Computed values

## the gas-phase dissociative electron attachment e⁻ + GaMe2(NEtMe) → GaMe2⁻ + NEtMe
CCSD(T)//ωB97X-D3(BJ) results
remark: not checked against measurements
thermochemical threshold energy at 0 K: 2.51 eV

## the gas-phase dissociative ionization e⁻ + Sb(tBu)Cl2 → Sb(tBu)Cl + Cl⁺ + 2 e⁻
B2GP-PLYP-D3(BJ)//ωB97X-D3(BJ) results
remark: not checked against measurements
thermochemical threshold energy at 0 K: 16.35 eV

## gas-phase ion-pair formation e⁻ + FeCpEt(CO)2 → FeCp(CO)2⁻ + C2H5⁺ + e⁻
ωB97M-V//ωB97X-D3(BJ) results
remark: not checked against measurements; the double hybrid and the other functionals disagree
thermochemical threshold energy at 0 K: 8.64 eV

## gas-phase dissociative electron attachment e⁻ + SiF3(iPr-amd) → SiF2(iPr-amd) + F⁻, iPr-amd: N,N'-diisopropylacetamidinato
ωB97M-V//ωB97X-D3(BJ) results
remark: not checked against measurements
thermochemical threshold energy at 0 K: 3.63 eV

## gas-phase dissociative electron attachment e⁻ + Zr(GeH3)(NMe2)3 → Zr(GeH3)(NMe2)2 + NMe2⁻
PBE0-D3(BJ)//ωB97X-D3(BJ) results
remark: not checked against measurements
thermochemical threshold energy at 0 K: 3.48 eV

## gas-phase ion-pair formation e⁻ + Nb(vinyl)Cl4 → Nb(vinyl)Cl3⁺ (rearranged) + Cl⁻ + e⁻
CCSD(T)//ωB97X-D3(BJ) results
remark: not checked against measurements; some of this molecule's thresholds have a large triples correction
thermochemical threshold energy at 0 K: 6.90 eV

## gas-phase dissociative ionization e⁻ + MnCp(CO)(OH2) → MnCp(OH2) + CO⁺ + 2 e⁻
B2GP-PLYP-D3(BJ)//ωB97X-D3(BJ) results
remark: not checked against measurements; a ground state's spin is unsure; spin-contaminated
thermochemical threshold energy at 0 K: 14.83 eV

## gas-phase ion-pair formation e⁻ + triaz → (CH3)2CHNN⁻ (as loosely held pieces) + NiPr⁺ (rearranged) + e⁻, parent molecule: the neutral radical of the 1,3-diisopropyltriazenido ligand
CCSD(T)//ωB97X-D3(BJ) results
remark: not checked against measurements
thermochemical threshold energy at 0 K: 7.43 eV